{"compound": "4H-silicon carbide", "system": "Ga_Si–C_Si complex, 4H polytype, charge 0, spin 1/2, on the hexagonal site of Si and the quasi-cubic site of Si, about Cs symmetry, nucleus: Si with 4 C at 1.87 to 1.93 Å, 1.93 Å from the atom with the most spin, mean of 2 alike", "method": "HSE06", "Voronoi spin population of the atom [electrons]": 0.005, "l = 0 projected spin population in the atom's PAW sphere [electrons]": -0.003, "local p-channel spin population (PAW-sphere projection) [electrons]": -0.003, "integrated d spin density inside the atomic PAW sphere [electrons]": 0.009}
{"compound": "ferroelectric orthorhombic hafnium oxide", "system": "V_O–Mg_Hf complex, charge -1, spin 1/2, on the O site with 3 Hf at a mean 2.10 Å, about C1 symmetry, nucleus: Hf with 7 O at 2.04 to 2.27 Å, 3.52 Å from the atom with the most spin", "method": "r2SCAN on HSE06 geometries", "remark": "the electron may be partly the host's own", "Voronoi spin population of the atom [electrons]": 0.007}